First-principles data

| Compound | Symmetry | System | Functional | Remark | Result | experimental value |
|---|---|---|---|---|---|---|
| Cd3HgSe4 | Amm2 | - | WC | - | volume 28.1 Å³ per atom | - |
| LaIn2BiSe4 | P2/m, no. 10 | S substituting for Se (next to 2 Bi, 3 In and 1 La), substitution level 1/16 | HSE | doubtful: the cells may differ in a second way, such as a distortion that only some of them made, so their differences needn't come from the stated change | computed widest gap near the Fermi level 0.615 eV; computed gap between filled and empty levels 0.615 eV | - |
| Ta2NbW5 | I4/mmm | (100) surface, 11.3 Å film | PET-MAD-S 1.6 (machine-learned potential) | - | surface energy 3.11 J/m² | - |
| Nb6VAl | Pm-3, no. 200 | Mo substituting for vanadium, substitution level 1/4 | r2SCAN-L | - | substitution energy -0.15 eV | - |
| IrIn2 | Fm-3m, no. 225 | neutral In interstitial, calculated in a cell of 24 atoms | r²SCAN | - | density of states within about 0.4 eV of the Fermi level 0.390 states/eV per atom | - |
| HInO2 | P213 | neutral H vacancy, 64-atom cell | LDA | - | computed widest gap near the Fermi level 0.980 eV; computed gap between filled and empty levels 0.980 eV | undoped HInO2 (phase not stated): band gap = 3.7 eV |
| Y4ZnC2Bi | P-6m2, no. 187 | (11-20) surface, d_slab = 9.1 Å | LDA | - | density of states within about 0.2 eV of the Fermi level 0.345 states/eV per atom | - |
| KGaSe2 | C2/c, no. 15 | (001) surface, d_slab = 21.4 Å | r2SCAN+rVV10 | - | ionization potential 5.56 eV | - |
| Cd5Zn2Se3Te4 | P1, no. 1 | Al substituting for Cd (site 5 of 5), substitution level 1/10 | r²SCAN | - | lattice constant a 4.426 Å; lattice constant b 9.843 Å; lattice constant c 10.79 Å; mean distance from the doped site to its 4 nearest neighbours 2.553 Å; change in volume per atom -0.318 % | - |
| SrBi2S4 | R-3m, no. 166 | Sn substituting for Bi, substitution level 1/8 | rMGGAC | - | net spin moment of the cell 1 μB; largest spin moment on one atom 0.386 μB | - |
| GaAlB2P4 | Pm, no. 6 | neutral P vacancy (site 2 of 4), 64-atom host supercell, chemical potentials taken from the elemental phases | GGA-PBEsol | - | defect formation energy 3.61 eV | - |
| InGa2AlSb4 | I-42m | Si substituting for Al, 1 in 5 | HSE | doubtful: it includes the strain energy of another functional's geometry | substitution energy 1.46 eV | - |
| HfNbCN | P3m1, no. 156 | (11-20) surface, d_slab = 6.2 Å | HSE | doubtful: it includes the strain energy of another functional's geometry | surface energy 3.05 J/m² | - |
| SrAuP | I4_1md, no. 109 | - | MACE-MPA-0 (machine-learned potential) | - | bulk modulus 62 GPa | - |
| PdAs2O6 | P-31m | (11-20) surface, 7.4 Å film | r²SCAN | - | electron affinity 6.41 eV | - |
| Hg5ZnS3Se3 | P3m1, no. 156 | Cl substituting for S (site 3 of 3), substitution level 1/9 | vdW-DF | doubtful: it includes the strain energy of another functional's geometry | substitution energy 0.03 eV | - |
| BaMgO2 | Pnma, no. 62 | (001) surface, d_slab = 12.0 Å | r²SCAN | - | surface energy 0.91 J/m² | - |
| Ti2Al | P-62m, no. 189 | - | HSEsol | - | density of states within about 0.4 eV of the Fermi level 0.443 states/eV per atom | - |
| IrAsTe | P2_1/c, no. 14 | neutral Ir interstitial, 24-atom host supercell, chemical potentials taken from the elemental phases | GGA-PBEsol | - | defect formation energy 3.19 eV | - |
| Pt2AgB | P2_1/m, no. 11 | (110) surface, d_slab = 12.5 Å | r²SCAN | - | mean distance to the nearest neighbour 2.295 Å; distance between the film's outermost nuclei 11.32 Å; shortest distance between two atoms 2.036 Å | - |
| MgMnBi2S4Cl2 | C2/m, no. 12 | - | PET-OMat-S (machine-learned potential) | not the ground state | energy of formation -0.89 eV per atom | - |
| TaRuSi | Pnma, no. 62 | - | optPBE-vdW | - | density of states within about 0.4 eV of the Fermi level 0.608 states/eV per atom | - |
| rock salt magnesium selenide | - | - | r²SCAN | - | volume 20.5 Å³ per atom | - |
| HfTiPt2Se8 | - | Al substituting for Pt (site 1 of 2) in a sheet, 1 in 4 | HSE | - | computed widest gap near the Fermi level 1.084 eV; computed gap between filled and empty levels 0.000 eV | - |